[rev-vdW-DF2] Rh(hfac)(CO)2 adsorbed on Rh(111) precovered with 5.7 NH per nm², 1.57 nm² cell, hfac: hexafluoroacetylacetonate: longest carbon-fluorine bond length in the adsorbate = 1.36 Å